{"formula": "clean copper (100) surface", "case": "ordered monolayer of the sulfonic acid C12H26O3S (R-SO3H → RSO3* + ½ H2, R = dodecyl)", "xc": "r2SCAN+rVV10 on rev-vdW-DF2 geometries", "remark": "not checked against measurements; a small difference, which magnifies errors", "reaction energy per added molecule (on going from 4.51 to 5.26 per nm², negative if favourable) [eV]": -2.1}
{"formula": "corundum (aluminum oxide)", "case": "interstitial Ta atom, net spin 2 μB at charge +1 and 1 μB at charge 0", "xc": "HISS", "remark": "such barriers missed their lab check, and real ones can be far lower", "Marcus capture barrier (electron capture at charge +1) [eV]": 0.00}
{"formula": "2×1 reconstruction of the clean Ge(001) surface", "case": "reaction SnCl2(g) → SnCl2* (addition to dangling bonds; the Sn atom bridges the two sites) at neighbouring atoms of two dimers in one row (bare Ge and bare Ge), 2.56 nm² cell", "xc": "HSE06-D3(BJ)//r2SCAN+rVV10", "remark": "not checked against measurements; one of the step's bonds has already formed", "adsorption energy before reaction (negative if bound) [eV]": -2.26}
{"formula": "the reaction SiCl2I* → SiClI* + Cl* on Co/Si-terminated CoSi2(110)", "xc": "rev-vdW-DF2", "Cl-Si distance in the transition state (breaking bond) [Å]": 2.63, "magnitude of the transition state's imaginary frequency (rigid slab) [cm-1]": 106, "net Bader charge on the adsorbate in the transition state [e]": -0.36, "zero-point correction to the forward barrier [eV]": -0.02}
{"formula": "•Si≡Si3 defect near the HfO2/Si(001) interface", "case": "0.6 Å into the Si from interface 1, the upper (001) face of Si against HfO2, total charge 0, reaction: Si-H + H2O → Si-OH + H2", "xc": "HSE06 + transition-state theory with a kT/h prefactor", "remark": "one path at one site in one model; an end point may not be fully relaxed; not checked against measurements", "log10 of the zero-point-corrected forward rate per second (at 125 °C)": -9.5, "log10 of the zero-point-corrected forward rate per second (at 400 °C)": -0.1, "log10 of the zero-point-corrected reverse rate per second (at 125 °C)": -8.1, "log10 of the zero-point-corrected reverse rate per second (at 400 °C)": 0.7}
{"formula": "H-terminated Si(100)-(2×1) (one H per dimer atom)", "case": "band of the antisymmetric C-H stretch of CH3 bonded to C (4 modes per cell) at the reacting site after the step Si-H* + Hf(MeCp)2Me(OMe) → Si-Hf(MeCp)2(OMe)* + CH4, 1.2 nm² cell", "xc": "rev-vdW-DF2", "remark": "not checked against measurements; the product may have lower forms", "infrared intensity (per cell, field normal to the surface) [km/mol]": 6.7}
{"formula": "bare rutile SnO2(110)", "case": "ordered monolayer of the carboxylic acid C12H25NO2 (R-COOH → RCOO* + H*, R = 11-aminoundecyl, H* on a surface anion)", "xc": "rev-vdW-DF2", "remark": "not checked against measurements; sensitive to the slab's thickness; a small difference, which magnifies errors", "reaction energy per added molecule (on going from 2.33 to 3.11 per nm², negative if favourable) [eV]": -2.7}
{"formula": "amorphous In-Ga-O with In:Ga = 1:2", "case": "Ga atom (with a share of the trapped electrons; neighbours O at 1.87, 1.99, 2.02 and 2.02 Å; nearest metal In at 2.96 Å; 1.79 Å from the defect) at an O vacancy (charge 0; the missing O was bonded to 3 In and 1 Ga; nearest metals Ga at 1.8 Å, In at 2.0 Å, In at 2.0 Å, In at 2.8 Å and In at 3.6 Å)", "xc": "HSE06 on r2SCAN geometries", "remark": "such values missed their lab check; a learned potential made the glass; the sign means little, as η is near 1", "quadrupole coupling C_Q of ⁷¹Ga [MHz]": 9.9, "field-gradient asymmetry η": 0.99}
{"formula": "gaseous Ni(vtms)(CO)3⁺", "case": "doublet, cation of: tricarbonyl(vinyltrimethylsilane)nickel", "xc": "ωB97X-D3(BJ)", "zero-point energy [eV]": 4.892}
{"formula": "5-layer stack of H-MoTe2 in AbA BcB CaC AbA CaC stacking", "case": "sites lettered from the bottom, anions in capitals", "xc": "r2SCAN+rVV10", "remark": "not checked against measurements", "conduction band minimum relative to the vacuum above (at 0.60 of the way from Γ to K) [eV]": -4.010, "share of the conduction band minimum on layer 1 from the bottom [%]": 29, "share of the conduction band minimum on layer 2 from the bottom [%]": 40, "share of the conduction band minimum on layer 3 from the bottom [%]": 22, "share of the conduction band minimum on layer 4 from the bottom [%]": 7, "share of the conduction band minimum on layer 5 from the bottom [%]": 2}
{"formula": "B–O scission by aqueous F⁻ in borosilicate glass modeled as the BF2–OSi(OH)3 cluster", "case": "3 further explicit waters, etchant at 1 mol/L, associative path", "xc": "DLPNO-CCSD(T)/CBS//B3LYP-D4 plus ωB97M-V/SMD solvation", "remark": "this method missed its lab check", "Gibbs energy of the intermediate relative to the separated reactants (adduct, 25 °C) [kJ/mol]": -42.9}
{"formula": "CH2N* dissociating to CH2* + N* on Al/Cu-terminated θ-CuAl2(101)", "xc": "harmonic transition-state theory on RPBE//rev-vdW-DF2", "remark": "the surface itself rearranges; a lower minimum than the products' lies just after the saddle", "log10 of the backward rate constant in s⁻¹ (300 °C, per site at unit coverages)": -1.2}
{"formula": "reaction Al(N(CH3)2)I2* → Al(N(CH3)2)I* + I* on Al-terminated D023-ZrAl3(110)", "xc": "harmonic transition-state theory on RPBE//rev-vdW-DF2", "remark": "no saddle was found on the path", "log10 of the backward rate constant in s⁻¹ (300 °C, per site at unit coverages)": 9.1, "log10 of the reaction probability per collision from the gas (300 °C)": 0.0}
{"formula": "Al/Re(0001) (single adatom, B step, triangular microfacet)", "xc": "PBEsol", "remark": "the same calculation in r2SCAN+rVV10 missed its lab check on metal adatoms", "adsorption energy at the step's foot, from the free atom (negative if bound) [eV]": -4.791}
{"formula": "Al(OH)2(H2O)-AsH2 + Br2 reaction in water (Al–As bond oxidation, cluster model of AlAs)", "case": "3 further explicit waters, etchant at 1 mol/L, multistep oxidation", "xc": "ωB97M-V/SMD//B3LYP-D4", "remark": "this method missed its lab check; includes the metal's uptake of water; the metal may hold too few waters", "Gibbs energy of the reactant complex relative to the separated reactants (25 °C) [kJ/mol]": 4.7, "Gibbs energy of the first intermediate relative to the separated reactants (with the bond whole and no new group other than water on the metal after the oxidant has split, 25 °C) [kJ/mol]": -206.6, "Gibbs energy of the second intermediate relative to the separated reactants (with the bond whole and no new group other than water on the metal after the oxidant has split, 25 °C) [kJ/mol]": -208.1, "Gibbs energy of the third transition state relative to the separated reactants (Al-As breaks, 25 °C) [kJ/mol]": -207.8, "Gibbs energy of the product complex relative to the separated reactants (25 °C) [kJ/mol]": -283.3}
{"formula": "bare Ta(110)", "case": "surface Ta atom (bonded to H and 10 Ta; level with the adsorbate-free surface's top heavy atom) beside reacted AlMe2Cl (split into C2H5Al (on Ta), H (on Ta) and Cl (on Ta)), coverage 0.81 per nm²", "xc": "PBEsol ΔSCF on r2SCAN+rVV10 geometries", "remark": "its lab check passed, but had no case like this; other products may be lower", "core-level Ta 4f7/2 binding energy (from the Fermi level, calibrated to one measured line) [eV]": 21.84, "core-level Ta 4f7/2 binding-energy shift (relative to the substrate's own line) [eV]": 0.28}